crystal  symmetry  system  functional  remark  axial ⁹¹Zr hyperfine coupling b (A∥ = a + 2b) [MHz]
monoclinic ZrO2  P21/c  Ta on Zr's site next to interstitial O, charge 0, spin 1/2, about C1 symmetry, nucleus: Zr with 8 O at 2.05 to 2.39 Å, 2.19 Å from the atom with the most spin  DD-PBE0 on HSE06 geometries  this charge is never the stable one; the isotropic part lacks core polarization  0.45